an interstitial H2O (molecular or as 2 OH) in low-density amorphous InGaZnO$_{4}$ (ρ = 4.75 g/cm³) (at a site beside a void where it rests at charge 0 as two hydroxyls, with O bonded to Zn at 2.08 Å, Zn at 2.13 Å, Zn at 2.16 Å, and O bonded to Zn at 1.99 Å, In at 2.12 Å) was studied in HSE06 (relaxed in HSE06) (remark: a learned potential made the glass; not checked against measurements, and a related check on crystals missed; one site in one model), where its energy of the dissociated state (two OH groups) relative to the molecular state equals -1.06 eV.